First-principles data

BaTiV2O8 in P-3m1 by PET-OMat-S (machine-learned potential) → bulk modulus 66 GPa
Ga2Al2AsBi3 in P3m1, on the lattice of Ga2Al2AsSb3 by HSE06 → density of states within about 0.2 eV of the Fermi level 0.031 states/eV per atom
trigonal C2 Mo1 Si2 Ta3 in P3m1 by GGA-PBEsol → resistivity at 300 K 27 μΩ cm
IrPdO2 in R-3m by AM05 → density of states within about 0.2 eV of the Fermi level 0.289 states/eV per atom, mean Fermi velocity 3.194 10⁵ m/s